Computed values

DFT-LDA predicts that tetragonal CrNi2Ga intermetallic (P4/mmm, #123) has an E_form of -0.08 eV per atom.